Relaxed structures from a DFT study of these cases:
- bis(ethylbenzene)molybdenum adsorbed on β-Si3N4(0001) with 6.0 OH and 6.0 NH per nm²
- the reaction O-H* + Mo(PhEt)2 → O-Mo(PhEt)(PhEt·H)* (Mo(PhEt)2 = bis(ethylbenzene)molybdenum) on β-Si3N4(0001) with 6.0 OH and 6.0 NH per nm²
- the reaction Mo(PhEt)2 → Mo(PhEt)* + PhEt (Mo(PhEt)2 = bis(ethylbenzene)molybdenum) on β-Si3N4(0001) with 6.0 OH and 6.0 NH per nm²
- the reaction N-H* + Mo(PhEt)2 → N-Mo(PhEt)(PhEt·H)* (Mo(PhEt)2 = bis(ethylbenzene)molybdenum) on β-Si3N4(0001) with 6.0 OH and 6.0 NH per nm²

They can include metastable forms and reference structures, such as a clean host or a free molecule. Learned potentials proposed many of the starting structures, and made any amorphous part.

A slab (C16H56MoN60O9Si45), relaxed in r2SCAN+rVV10 with the first 60 atoms held:
187
Lattice="13.1581 0 0 -6.5791 11.3953 0 0 0 30" pbc="T T F"
H 10.907 0.976 6
H 6.859 1.361 6
H 1.971 1.461 6
H 4.328 4.775 6
H 0.28 5.159 6
H 8.55 5.26 6
H -2.251 8.573 6
H 6.859 8.958 6
H 1.971 9.058 6
H 4.546 1.866 6.36
H -0.657 2.727 6.36
H 9.268 3.005 6.359
H -2.033 5.664 6.36
H 5.922 6.525 6.36
H 2.69 6.803 6.359
H 4.546 9.463 6.36
H -0.657 10.323 6.36
H -3.89 10.602 6.359
N 8.772 0 7.197
Si 10.487 0.212 7.197
Si 7.731 1.378 7.197
Si 1.52 2.207 7.197
N -0.203 2.392 7.197
N 4.609 2.426 7.197
N 8.752 2.779 7.197
N 2.193 3.798 7.197
Si 3.908 4.011 7.197
Si 1.152 5.177 7.197
Si 8.099 6.006 7.197
N -1.97 6.225 7.197
N 6.376 6.19 7.197
N 2.173 6.577 7.197
N -4.386 7.597 7.197
Si -2.672 7.809 7.197
Si 7.731 8.975 7.197
Si 1.52 9.804 7.197
N -0.203 9.989 7.197
N 4.609 10.023 7.197
N -4.406 10.375 7.197
N 4.386 0 8.649
N 10.985 1.02 8.649
N 1.97 1.372 8.649
N 6.782 1.406 8.649
Si 5.059 1.591 8.649
Si -1.152 2.42 8.649
Si 9.251 3.586 8.649
N -2.193 3.798 8.649
N 4.406 4.818 8.649
N 0.203 5.205 8.649
N 8.549 5.171 8.649
Si -1.52 5.39 8.649
Si 5.427 6.218 8.649
Si 2.672 7.384 8.649
N 4.386 7.597 8.649
N -2.173 8.617 8.649
N 1.97 8.969 8.649
N 6.782 9.003 8.649
Si 5.059 9.188 8.649
Si -1.152 10.017 8.649
Si -3.908 11.183 8.649
Si 10.489 0.2 10.096
Si 7.737 1.39 10.101
Si 1.501 2.211 10.096
N -0.225 2.389 10.102
N 4.616 2.414 10.104
N 8.764 2.79 10.101
N 2.189 3.799 10.113
Si 3.907 4 10.097
Si 1.163 5.199 10.09
Si 8.083 6.005 10.099
N -1.973 6.206 10.097
N 6.361 6.185 10.094
N 2.183 6.596 10.111
N -4.386 7.596 10.12
Si -2.667 7.796 10.097
Si 7.742 8.987 10.096
Si 1.508 9.796 10.109
N -0.22 9.992 10.105
N 4.614 10.016 10.088
N -4.385 10.387 10.099
N 2.188 11.392 10.131
N 1.944 1.376 11.545
N 4.399 4.805 11.549
N 0.214 5.222 11.524
Si 5.403 6.212 11.546
N 6.8 9.028 11.542
Si 5.076 9.176 11.537
N 10.982 0.99 11.554
N 6.799 1.436 11.559
Si 5.078 1.611 11.577
Si -1.171 2.397 11.565
Si 9.241 3.607 11.565
N 8.513 5.173 11.555
Si -1.502 5.381 11.554
Si 2.66 7.373 11.619
N 4.384 7.599 11.574
N -2.166 8.596 11.55
N 1.946 8.967 11.578
Si -1.171 10.008 11.564
Si -3.908 11.206 11.56
N 4.391 0.017 11.674
N 10.962 3.794 11.662
N 4.555 10.021 12.943
Si 10.47 0.199 13.015
Si 7.732 1.365 13.022
Si 1.521 2.209 13.009
N -0.183 2.39 12.976
N 4.576 2.492 12.988
N 8.762 2.733 12.977
Si 3.846 4.057 13.008
Si 1.162 5.184 12.984
Si 8.088 6.021 13.017
N -2.03 6.236 12.959
N 6.387 6.216 12.959
N 2.198 6.537 13.035
Si -2.699 7.816 13.013
Si 7.733 8.965 13.007
Si 1.521 9.813 13.009
N -0.177 10.021 12.98
N -4.39 10.332 12.96
N 2.166 3.792 13.127
N 8.762 7.597 13.142
N 2.184 11.39 13.171
H 4.099 1.87 13.644
H 9.537 2.64 13.633
H -0.458 3.145 13.608
H -2.523 5.616 13.603
H 6.031 6.918 13.609
H 4.183 9.328 13.602
H -3.626 10.243 13.629
H -0.482 10.751 13.624
H -0.649 5.655 14.127
H 4.225 7.674 14.083
H 11.838 1.391 14.236
H 6.019 1.963 14.245
H 8.434 4.238 14.238
O 0.086 5.023 14.211
H -1.312 8.988 14.222
H 6.043 9.591 14.242
H 1.876 0.445 14.263
O 10.932 1.049 14.33
O 6.746 1.324 14.327
O 2.067 1.395 14.317
O 8.609 5.189 14.323
O -2.228 8.679 14.317
O 6.777 8.964 14.323
O 4.21 4.929 14.375
H 5.131 5.234 14.398
O 1.989 8.971 14.377
Mo 2.963 6.96 14.963
H 2.027 9.519 15.171
H 0.458 7.036 15.368
H 5.701 6.978 15.479
H 4.527 9.168 15.611
H 1.778 4.908 15.829
C 1.114 6.976 16.235
C 4.914 7.094 16.214
C 4.247 8.371 16.29
C 1.85 5.748 16.521
H 1.439 2.88 16.771
H 0.107 8.676 17.14
C 0.707 7.793 17.338
H 5.691 5.439 17.386
C 5.124 6.363 17.43
H 3.586 3.928 17.555
C 3.811 8.826 17.58
H 3.371 9.816 17.647
C 1.728 2.869 17.824
C 2.064 5.371 17.883
H 2.206 1.909 18.022
C 2.674 4.028 18.153
H 0.818 2.931 18.424
C 4.694 6.842 18.625
C 0.975 7.418 18.619
C 4.038 8.112 18.72
C 1.644 6.195 18.891
H 2.973 3.973 19.204
H 0.634 8.031 19.445
H 4.884 6.285 19.537
H 2.161 10.065 19.61
H 3.771 10.776 19.736
H 1.797 5.889 19.921
C 3.72 8.635 20.095
C 3.104 10.023 20.159
H 3.061 7.915 20.593
H 4.649 8.62 20.678
H 2.901 10.302 21.194

A slab (C16H56MoN60O9Si45), relaxed in r2SCAN+rVV10 with the first 60 atoms held:
187
Lattice="13.1581 0 0 -6.5791 11.3953 0 0 0 30" pbc="T T F"
H 10.907 0.976 6
H 6.859 1.361 6
H 1.971 1.461 6
H 4.328 4.775 6
H 0.28 5.159 6
H 8.55 5.26 6
H -2.251 8.573 6
H 6.859 8.958 6
H 1.971 9.058 6
H 4.546 1.866 6.36
H -0.657 2.727 6.36
H 9.268 3.005 6.359
H -2.033 5.664 6.36
H 5.922 6.525 6.36
H 2.69 6.803 6.359
H 4.546 9.463 6.36
H -0.657 10.323 6.36
H -3.89 10.602 6.359
N 8.772 0 7.197
Si 10.487 0.212 7.197
Si 7.731 1.378 7.197
Si 1.52 2.207 7.197
N -0.203 2.392 7.197
N 4.609 2.426 7.197
N 8.752 2.779 7.197
N 2.193 3.798 7.197
Si 3.908 4.011 7.197
Si 1.152 5.177 7.197
Si 8.099 6.006 7.197
N -1.97 6.225 7.197
N 6.376 6.19 7.197
N 2.173 6.577 7.197
N -4.386 7.597 7.197
Si -2.672 7.809 7.197
Si 7.731 8.975 7.197
Si 1.52 9.804 7.197
N -0.203 9.989 7.197
N 4.609 10.023 7.197
N -4.406 10.375 7.197
N 4.386 0 8.649
N 10.985 1.02 8.649
N 1.97 1.372 8.649
N 6.782 1.406 8.649
Si 5.059 1.591 8.649
Si -1.152 2.42 8.649
Si 9.251 3.586 8.649
N -2.193 3.798 8.649
N 4.406 4.818 8.649
N 0.203 5.205 8.649
N 8.549 5.171 8.649
Si -1.52 5.39 8.649
Si 5.427 6.218 8.649
Si 2.672 7.384 8.649
N 4.386 7.597 8.649
N -2.173 8.617 8.649
N 1.97 8.969 8.649
N 6.782 9.003 8.649
Si 5.059 9.188 8.649
Si -1.152 10.017 8.649
Si -3.908 11.183 8.649
N 8.77 -0.001 10.127
Si 10.492 0.199 10.098
Si 7.738 1.391 10.1
Si 1.5 2.209 10.099
N -0.227 2.388 10.105
N 4.616 2.413 10.104
N 8.762 2.792 10.102
N 2.191 3.796 10.118
Si 3.909 4 10.096
Si 1.158 5.19 10.095
Si 8.086 6.006 10.099
N -1.971 6.205 10.1
N 6.363 6.187 10.096
N 2.18 6.587 10.091
N -4.384 7.596 10.121
Si -2.665 7.795 10.098
Si 7.743 8.987 10.099
Si 1.508 9.801 10.102
N -0.22 9.996 10.102
N 4.618 10.014 10.094
N -4.386 10.388 10.101
N 4.41 4.8 11.545
N 0.206 5.198 11.535
N -2.162 8.596 11.548
Si 5.082 9.175 11.546
N 10.986 0.985 11.559
N 1.936 1.374 11.552
N 6.8 1.431 11.559
Si 5.08 1.612 11.578
Si -1.175 2.399 11.569
Si 9.235 3.604 11.569
N 8.517 5.175 11.555
Si -1.506 5.378 11.561
Si 5.414 6.21 11.554
Si 2.668 7.375 11.574
N 4.394 7.598 11.589
N 1.952 8.965 11.556
N 6.806 9.027 11.552
Si -1.168 10.01 11.561
Si -3.909 11.206 11.562
N 4.391 0.018 11.676
N 10.955 3.793 11.667
N 2.219 6.507 12.94
Si 10.47 0.19 13.019
Si 7.736 1.351 13.021
Si 1.517 2.21 13.018
N -0.187 2.405 12.983
N 4.576 2.495 12.991
N 8.76 2.721 12.975
Si 3.841 4.058 12.999
Si 1.17 5.191 12.985
Si 8.101 6.017 13.024
N -2.012 6.239 12.97
N 6.397 6.209 12.972
Si -2.689 7.816 13.014
Si 7.739 8.963 13.018
Si 1.531 9.793 13
N -0.17 10.02 12.975
N 4.565 10.015 12.957
N -4.382 10.331 12.965
N 2.164 3.789 13.138
N -4.386 7.596 13.149
N 2.186 11.374 13.167
H 4.1 1.872 13.646
H 9.528 2.646 13.642
H -0.482 3.132 13.636
H -2.481 5.624 13.636
H 4.199 9.346 13.642
H -3.607 10.235 13.621
H -0.455 10.765 13.611
H 6.045 6.892 13.651
H 1.881 0.428 14.233
H 11.832 1.384 14.248
H 6.028 1.957 14.25
H -0.535 5.806 14.212
H -1.292 9.034 14.151
H 6.037 9.577 14.241
O 10.929 1.034 14.337
O 6.748 1.308 14.325
O 2.052 1.381 14.321
H 8.428 4.233 14.262
O 4.226 4.968 14.345
O 0.203 5.18 14.312
O 8.631 5.179 14.317
H 5.152 5.266 14.326
O -2.197 8.701 14.298
O 2.007 8.897 14.309
O 6.791 8.974 14.343
H 4.475 7.609 14.363
Mo 3.011 6.943 14.815
H 2.037 9.349 15.192
H -2.023 3.87 15.292
H 4.974 8.75 16.186
H -0.991 2.812 16.268
C -1.892 3.429 16.285
H -3.986 8.499 16.274
H 0.741 6.764 16.399
H -1.987 7.072 16.391
C 4.027 8.278 16.419
H 10.412 2.776 16.469
C 1.722 7.204 16.575
C -4.058 7.515 16.72
C 2.802 6.268 16.847
C -2.93 6.705 16.784
C 4.081 6.877 16.751
H 5.004 6.324 16.869
H -0.303 9 17.026
C 2.987 9.138 17.018
H 2.655 5.22 17.074
C 1.765 8.574 17.123
H -0.888 5.12 17.164
C 7.887 7.058 17.215
H 7.009 7.692 17.166
H 0.881 11.241 17.154
C -1.789 4.528 17.342
C -2.994 5.427 17.335
H 3.234 10.122 17.4
C 0.534 9.176 17.718
C 8.939 4.98 17.833
C 7.811 5.787 17.776
C 0.634 10.658 18.044
H 6.872 5.426 18.182
H 8.873 3.99 18.274
H -1.675 4.064 18.327
H -0.313 11.03 18.436
H 0.267 8.605 18.617
H 1.403 10.847 18.794

A slab (C16H56MoN60O9Si45), relaxed in r2SCAN+rVV10 with the first 60 atoms held:
187
Lattice="13.1581 0 0 -6.5791 11.3953 0 0 0 30" pbc="T T F"
H 10.907 0.976 6
H 6.859 1.361 6
H 1.971 1.461 6
H 4.328 4.775 6
H 0.28 5.159 6
H 8.55 5.26 6
H -2.251 8.573 6
H 6.859 8.958 6
H 1.971 9.058 6
H 4.546 1.866 6.36
H -0.657 2.727 6.36
H 9.268 3.005 6.359
H -2.033 5.664 6.36
H 5.922 6.525 6.36
H 2.69 6.803 6.359
H 4.546 9.463 6.36
H -0.657 10.323 6.36
H -3.89 10.602 6.359
N 8.772 0 7.197
Si 10.487 0.212 7.197
Si 7.731 1.378 7.197
Si 1.52 2.207 7.197
N -0.203 2.392 7.197
N 4.609 2.426 7.197
N 8.752 2.779 7.197
N 2.193 3.798 7.197
Si 3.908 4.011 7.197
Si 1.152 5.177 7.197
Si 8.099 6.006 7.197
N -1.97 6.225 7.197
N 6.376 6.19 7.197
N 2.173 6.577 7.197
N -4.386 7.597 7.197
Si -2.672 7.809 7.197
Si 7.731 8.975 7.197
Si 1.52 9.804 7.197
N -0.203 9.989 7.197
N 4.609 10.023 7.197
N -4.406 10.375 7.197
N 4.386 0 8.649
N 10.985 1.02 8.649
N 1.97 1.372 8.649
N 6.782 1.406 8.649
Si 5.059 1.591 8.649
Si -1.152 2.42 8.649
Si 9.251 3.586 8.649
N -2.193 3.798 8.649
N 4.406 4.818 8.649
N 0.203 5.205 8.649
N 8.549 5.171 8.649
Si -1.52 5.39 8.649
Si 5.427 6.218 8.649
Si 2.672 7.384 8.649
N 4.386 7.597 8.649
N -2.173 8.617 8.649
N 1.97 8.969 8.649
N 6.782 9.003 8.649
Si 5.059 9.188 8.649
Si -1.152 10.017 8.649
Si -3.908 11.183 8.649
N 8.772 0 10.118
Si 10.492 0.198 10.099
Si 7.74 1.391 10.098
Si 1.504 2.21 10.096
N -0.222 2.397 10.1
N 4.615 2.41 10.1
N 8.765 2.791 10.1
N 2.194 3.799 10.12
Si 3.914 3.997 10.098
Si 1.16 5.19 10.099
Si 8.084 6.008 10.098
N -1.966 6.206 10.1
N 6.357 6.196 10.1
N 2.187 6.59 10.102
N -4.386 7.596 10.118
Si -2.665 7.795 10.098
Si 7.74 8.987 10.098
Si 1.505 9.807 10.099
N -0.22 9.994 10.1
N 4.614 10.005 10.101
N -4.392 10.387 10.098
N 10.991 0.995 11.549
N 1.945 1.375 11.543
N 0.219 5.221 11.549
N 8.519 5.173 11.548
N -2.162 8.592 11.548
N 6.799 9.023 11.55
N 6.8 1.43 11.55
Si 5.081 1.587 11.563
Si -1.166 2.403 11.564
Si 9.243 3.603 11.566
N 4.417 4.793 11.554
Si -1.501 5.384 11.564
Si 5.412 6.209 11.561
Si 2.661 7.404 11.568
N 1.943 8.975 11.551
Si 5.078 9.188 11.569
Si -1.163 10.001 11.564
Si -3.909 11.202 11.559
N 4.39 0 11.659
N 10.964 3.797 11.666
N 4.383 7.599 11.666
Si 10.468 0.223 13.019
Si 7.729 1.36 13.019
Si 1.536 2.209 13.01
N -0.166 2.411 12.967
N 4.565 2.443 12.967
N 8.752 2.737 12.973
Si 3.879 4.01 13.008
Si 1.145 5.154 13.021
Si 8.117 6.018 13.013
N -2.012 6.244 12.968
N 6.407 6.219 12.973
N 2.163 6.53 12.965
Si -2.689 7.82 13.014
Si 7.736 8.966 13.014
Si 1.537 9.815 13.019
N -0.167 10.013 12.97
N 4.572 10.048 12.971
N -4.393 10.334 12.962
N 8.77 0.002 13.138
N 2.189 3.794 13.143
N -4.387 7.598 13.134
H 4.116 1.82 13.638
H 9.52 2.646 13.638
H -0.475 3.115 13.637
H -2.473 5.624 13.635
H 6.122 6.96 13.617
H -3.629 10.248 13.633
H -0.476 10.718 13.639
H 2.894 6.5 13.675
H 4.153 9.428 13.664
H 5.282 5.261 14.128
H 1.864 0.433 14.257
O 10.908 1.097 14.324
O 6.754 1.313 14.328
O 2.066 1.381 14.31
H 11.833 1.383 14.288
H 6.048 1.976 14.298
H 8.448 4.244 14.261
O 4.391 4.885 14.305
O 0.154 5.1 14.316
O 8.646 5.193 14.318
H -0.565 5.749 14.254
H 1.82 8.07 14.344
O -2.24 8.688 14.32
O 6.791 8.921 14.333
H -1.32 8.99 14.265
O 2.057 9.007 14.337
H 6.073 9.567 14.351
H 4.503 7.396 14.915
H 6.657 6.166 15.637
H 1.586 3.377 15.871
C 4.704 7.128 15.96
H 3.841 2.353 16.159
H -4.302 7.718 16.221
C 6.008 6.651 16.361
Mo 3.756 5.337 16.595
C 2.235 3.72 16.66
H 2.942 8.122 16.794
H 6.174 2.748 16.941
C 3.508 3.118 16.853
C 3.902 7.675 17.034
H 0.859 5.261 17.34
C -4.179 7.621 17.301
H 8.21 5.612 17.404
C 1.819 4.791 17.504
H -3.145 7.331 17.502
C 6.573 6.966 17.586
H -4.352 8.602 17.748
C 4.443 3.66 17.785
C 5.815 3.073 17.925
C 7.999 6.584 17.86
C 4.528 8.055 18.244
H 6.501 3.853 18.269
H 5.18 1.092 18.543
C 2.686 5.242 18.539
C 5.834 7.724 18.521
C 3.998 4.715 18.658
C 5.841 1.888 18.892
H 8.152 6.476 18.938
H 6.847 1.478 18.988
H 3.95 8.616 18.971
H 2.406 6.1 19.134
H 4.698 5.166 19.352
H 6.295 8.022 19.456
H 5.498 2.192 19.883
